Calculated properties

We ran r²SCAN on diamond (carbon) and found that its maximum phonon frequency is 40.4 THz, its orientation-averaged slow shear wave velocity is 12.1 km/s, its angle-averaged fast transverse acoustic (FTA) wave speed is 12.7 km/s and its longitudinal speed of sound vL averaged over all directions is 18.3 km/s.